Ni11Sb in P-3m1, No. 164 by r2SCAN meta-GGA → theoretical band gap 0.00 eV
BiTh3Sb3(10-10) slab in R3c, No. 161 by r2SCAN+rVV10 (remark: may be polar) → surface energy 1.14 J/m2